{"compound": "Pb3O2(CO3)", "space_group": "Pnma", "method": "r²SCAN+rVV10", "formation energy [eV per atom]": -1.42}
{"compound": "Zr3Ta2Ir3N", "space_group": "P6_3/mcm", "method": "DFT (r2SCAN)", "formation energy [eV per atom]": -1.09}